Simulation summary

* C14H17N3O2 (P-1): r2SCAN+rVV10 m*_DOS (electrons) 12 m_0, electron effective density of states (Nc) at 300 K 1e+21 per cm³, energy separation between the two lowest conduction bands 0.01 eV, effective mass of a hole (m*_h) 8.4 m_0, valence-band density-of-states effective mass 8.0 m_0, effective density of states for holes at T = 300 K 5.7e+20 per cm³
* Hf2(PO4)2(SeO4) (Cc): DFT (r2SCAN) m*_DOS (electrons) 3.3 m_0, electron effective density of states (Nc) at 300 K 1.5e+20 per cm³, energy separation between the two lowest conduction bands 0.26 eV, effective mass of a hole (m*_h) 6.7 m_0, valence-band density-of-states effective mass 7.2 m_0, effective density of states for holes at T = 300 K 4.8e+20 per cm³
* YbMgNiH4 (P2_13): DFT (r2SCAN) m*_DOS (electrons) 5.5 m_0, electron effective density of states (Nc) at 300 K 3.3e+20 per cm³, energy separation between the two lowest conduction bands 0.00 eV, energy offset between the first and second valence bands 0.00 eV
* C14H14F3NO3 (P-1): r2SCAN+rVV10 m*_DOS (electrons) 6.8 m_0, electron effective density of states (Nc) at 300 K 4.4e+20 per cm³, energy separation between the two lowest conduction bands 0.15 eV, effective mass of a hole (m*_h) 11 m_0, valence-band density-of-states effective mass 9.6 m_0, effective density of states for holes at T = 300 K 7.5e+20 per cm³
* chalcopyrite BeSnAs2: DFT (r2SCAN) m*_DOS (electrons) 0.65 m_0, electron effective density of states (Nc) at 300 K 1.3e+19 per cm³, energy separation between the two lowest conduction bands 0.05 eV, effective mass of a hole (m*_h) 0.32 m_0, valence-band density-of-states effective mass 0.77 m_0, effective density of states for holes at T = 300 K 1.7e+19 per cm³
* Ca2H2Te (I4/mmm): DFT (r2SCAN) m*_DOS (electrons) 0.70 m_0, electron effective density of states (Nc) at 300 K 1.5e+19 per cm³, energy separation between the two lowest conduction bands 1.25 eV, effective mass of a hole (m*_h) 0.54 m_0, valence-band density-of-states effective mass 4.4 m_0, effective density of states for holes at T = 300 K 2.3e+20 per cm³
* lithium manganese dioxide (Pmmn): r2SCAN+U m*_DOS (electrons) 3.9 m_0, electron effective density of states (Nc) at 300 K 1.9e+20 per cm³, splitting between the lowest CB and the next like-spin CB 0.05 eV, effective mass of a hole (m*_h) 1.1 m_0, valence-band density-of-states effective mass 3.3 m_0, effective density of states for holes at T = 300 K 1.5e+20 per cm³
* LiLuSe2 (R-3m): DFT (r2SCAN) m*_DOS (electrons) 1.2 m_0, electron effective density of states (Nc) at 300 K 3.2e+19 per cm³, energy separation between the two lowest conduction bands 2.51 eV, effective mass of a hole (m*_h) 0.78 m_0, valence-band density-of-states effective mass 2.4 m_0, effective density of states for holes at T = 300 K 9.3e+19 per cm³
* K5SbO5 (C2): DFT (r2SCAN) m*_DOS (electrons) 0.48 m_0, electron effective density of states (Nc) at 300 K 8.2e+18 per cm³, energy separation between the two lowest conduction bands 1.97 eV, effective mass of a hole (m*_h) 5.2 m_0, valence-band density-of-states effective mass 12 m_0, effective density of states for holes at T = 300 K 1.1e+21 per cm³
* RbPSe2S (Immm): r2SCAN+rVV10 m*_DOS (electrons) 2.1 m_0, electron effective density of states (Nc) at 300 K 7.7e+19 per cm³, energy separation between the two lowest conduction bands 0.28 eV, effective mass of a hole (m*_h) 0.87 m_0, valence-band density-of-states effective mass 2.9 m_0, effective density of states for holes at T = 300 K 1.2e+20 per cm³
* RhNbO4 (I4_1md): DFT (r2SCAN) m*_DOS (electrons) 5.7 m_0, electron effective density of states (Nc) at 300 K 3.4e+20 per cm³, energy separation between the two lowest conduction bands 0.34 eV, effective mass of a hole (m*_h) 1.5 m_0, valence-band density-of-states effective mass 2.3 m_0, effective density of states for holes at T = 300 K 8.7e+19 per cm³
* Rb3Pa3UN8 (R-3m): DFT (r2SCAN) m*_DOS (electrons) 4.1 m_0, electron effective density of states (Nc) at 300 K 2e+20 per cm³, energy separation between the two lowest conduction bands 0.39 eV, effective mass of a hole (m*_h) 1.6 m_0, valence-band density-of-states effective mass 3.6 m_0, effective density of states for holes at T = 300 K 1.7e+20 per cm³
* C7H13EuN2O12 (P-1): r2SCAN+rVV10 m*_DOS (electrons) 14 m_0, electron effective density of states (Nc) at 300 K 1.3e+21 per cm³, splitting between the lowest CB and the next like-spin CB 0.01 eV, energy separation to the opposite-spin conduction band minimum 2.39 eV, effective mass of a hole (m*_h) 42 m_0, valence-band density-of-states effective mass 5.9 m_0
* Al2SeS2 (I4_1md): r2SCAN+rVV10 m*_DOS (electrons) 0.39 m_0, electron effective density of states (Nc) at 300 K 6e+18 per cm³, energy separation between the two lowest conduction bands 0.80 eV, effective mass of a hole (m*_h) 2.8 m_0, valence-band density-of-states effective mass 7.7 m_0, effective density of states for holes at T = 300 K 5.3e+20 per cm³
* TmInSnCl6 (P312): r2SCAN+rVV10 m*_DOS (electrons) 2.3 m_0, electron effective density of states (Nc) at 300 K 8.5e+19 per cm³, energy separation between the two lowest conduction bands 0.13 eV, effective mass of a hole (m*_h) 1.6 m_0, valence-band density-of-states effective mass 1.9 m_0, effective density of states for holes at T = 300 K 6.3e+19 per cm³
* BaIn2F8 (C2/m): DFT (r2SCAN) m*_DOS (electrons) 0.49 m_0, electron effective density of states (Nc) at 300 K 8.5e+18 per cm³, energy separation between the two lowest conduction bands 2.62 eV, effective mass of a hole (m*_h) 8.8 m_0, valence-band density-of-states effective mass 14 m_0, effective density of states for holes at T = 300 K 1.3e+21 per cm³
* PmCu3S3 (R-3): DFT (r2SCAN) m*_DOS (electrons) 1.8 m_0, electron effective density of states (Nc) at 300 K 6e+19 per cm³, energy separation between the two lowest conduction bands 0.30 eV, effective mass of a hole (m*_h) 0.64 m_0, valence-band density-of-states effective mass 1.2 m_0, effective density of states for holes at T = 300 K 3.2e+19 per cm³
* Ba2Zr2Si3O12 (P2_13): DFT (r2SCAN) m*_DOS (electrons) 1.4 m_0, electron effective density of states (Nc) at 300 K 4.1e+19 per cm³, energy separation between the two lowest conduction bands 0.12 eV, effective mass of a hole (m*_h) 18 m_0, valence-band density-of-states effective mass 17 m_0, effective density of states for holes at T = 300 K 1.7e+21 per cm³
* Ba2HfTiO6 (P4mm): DFT (r2SCAN) m*_DOS (electrons) 1.1 m_0, electron effective density of states (Nc) at 300 K 3e+19 per cm³, energy separation between the two lowest conduction bands 0.26 eV, effective mass of a hole (m*_h) 1.7 m_0, valence-band density-of-states effective mass 3.3 m_0, effective density of states for holes at T = 300 K 1.5e+20 per cm³
* La3PuO7 (Cmcm): DFT (r2SCAN) m*_DOS (electrons) 28 m_0, electron effective density of states (Nc) at 300 K 3.6e+21 per cm³, splitting between the lowest CB and the next like-spin CB 0.00 eV, effective mass of a hole (m*_h) 6.0 m_0, valence-band density-of-states effective mass 4.8 m_0, effective density of states for holes at T = 300 K 2.6e+20 per cm³
* AgPdInF6 (P4_2nm): DFT (r2SCAN) m*_DOS (electrons) 12 m_0, electron effective density of states (Nc) at 300 K 1.1e+21 per cm³, splitting between the lowest CB and the next like-spin CB 0.00 eV, effective mass of a hole (m*_h) 9.8 m_0, valence-band density-of-states effective mass 18 m_0, effective density of states for holes at T = 300 K 2e+21 per cm³
* C20H28N2O4 (P-1): r2SCAN+rVV10 m*_DOS (electrons) 2.5 m_0, electron effective density of states (Nc) at 300 K 1e+20 per cm³, energy separation between the two lowest conduction bands 0.10 eV, effective mass of a hole (m*_h) 3.7 m_0, valence-band density-of-states effective mass 3.3 m_0, effective density of states for holes at T = 300 K 1.5e+20 per cm³
* Mn8O21 (P-1): r2SCAN+U m*_DOS (electrons) 14 m_0, electron effective density of states (Nc) at 300 K 1.3e+21 per cm³, splitting between the lowest CB and the next like-spin CB 0.06 eV, effective mass of a hole (m*_h) 3.7 m_0, valence-band density-of-states effective mass 4.9 m_0, effective density of states for holes at T = 300 K 2.7e+20 per cm³
* K2InPuBr6 (P2_1/c): r2SCAN+rVV10 m*_DOS (electrons) 8.5 m_0, electron effective density of states (Nc) at 300 K 6.2e+20 per cm³, splitting between the lowest CB and the next like-spin CB 0.00 eV, energy separation to the opposite-spin conduction band minimum 1.64 eV, valence-band density-of-states effective mass 17 m_0, effective density of states for holes at T = 300 K 1.8e+21 per cm³
* Ba2Mn2S5 (C2/m): DFT (r2SCAN) m*_DOS (electrons) 4.0 m_0, electron effective density of states (Nc) at 300 K 2e+20 per cm³, splitting between the lowest CB and the next like-spin CB 0.16 eV, effective mass of a hole (m*_h) 0.63 m_0, valence-band density-of-states effective mass 2.0 m_0, effective density of states for holes at T = 300 K 6.9e+19 per cm³
* kyawthuite (BiSbO4) (C2/c): DFT (r2SCAN) m*_DOS (electrons) 0.91 m_0, electron effective density of states (Nc) at 300 K 2.2e+19 per cm³, energy separation between the two lowest conduction bands 1.04 eV, effective mass of a hole (m*_h) 0.98 m_0, valence-band density-of-states effective mass 1.7 m_0, effective density of states for holes at T = 300 K 5.5e+19 per cm³
* K2CaMgF6 (P4/mmm): DFT (r2SCAN) m*_DOS (electrons) 0.54 m_0, electron effective density of states (Nc) at 300 K 1e+19 per cm³, energy separation between the two lowest conduction bands 2.14 eV, effective mass of a hole (m*_h) 9.6 m_0, valence-band density-of-states effective mass 18 m_0, effective density of states for holes at T = 300 K 1.9e+21 per cm³
* Mg2ZnN2 (C2/m): DFT (r2SCAN) m*_DOS (electrons) 0.23 m_0, electron effective density of states (Nc) at 300 K 2.7e+18 per cm³, energy separation between the two lowest conduction bands 2.66 eV, effective mass of a hole (m*_h) 2.1 m_0, valence-band density-of-states effective mass 8.5 m_0, effective density of states for holes at T = 300 K 6.2e+20 per cm³
* Na3GaSe3 (P2_1/c): r2SCAN+rVV10 m*_DOS (electrons) 0.25 m_0, electron effective density of states (Nc) at 300 K 3.2e+18 per cm³, energy separation between the two lowest conduction bands 0.61 eV, effective mass of a hole (m*_h) 2.5 m_0, valence-band density-of-states effective mass 3.7 m_0, effective density of states for holes at T = 300 K 1.8e+20 per cm³
* AgMg2GaSe4 (I-42m): r2SCAN+rVV10 m*_DOS (electrons) 0.18 m_0, electron effective density of states (Nc) at 300 K 1.9e+18 per cm³, energy separation between the two lowest conduction bands 1.17 eV, effective mass of a hole (m*_h) 2.0 m_0, valence-band density-of-states effective mass 3.7 m_0, effective density of states for holes at T = 300 K 1.8e+20 per cm³
* RbNaTl2Cl8 (I-4): r2SCAN+rVV10 m*_DOS (electrons) 0.62 m_0, electron effective density of states (Nc) at 300 K 1.2e+19 per cm³, energy separation between the two lowest conduction bands 0.80 eV, effective mass of a hole (m*_h) 6.5 m_0, valence-band density-of-states effective mass 12 m_0, effective density of states for holes at T = 300 K 1.1e+21 per cm³
* KAg3Cl4 (I-42m): r2SCAN+rVV10 m*_DOS (electrons) 0.34 m_0, electron effective density of states (Nc) at 300 K 5e+18 per cm³, energy separation between the two lowest conduction bands 2.42 eV, effective mass of a hole (m*_h) 1.1 m_0, valence-band density-of-states effective mass 1.6 m_0, effective density of states for holes at T = 300 K 5.1e+19 per cm³